Computed values

gaseous LaCl(NEt2), name: chloro(diethylamido)lanthanum
functional: ωB97M-V//ωB97X-D3(BJ)
remark: not checked against measurements
adiabatic ionisation energy to the rearranged cation: 4.92 eV

gaseous AlMe(NMe2)2, name: bis(dimethylamido)(methyl)aluminium
functional: CCSD(T)//ωB97X-D3(BJ)
remark: not checked against measurements
adiabatic IE: 7.63 eV